Tl₂HfF₆ [P-3m1, No. 164] by HSE -> theoretical bandgap 6.04 eV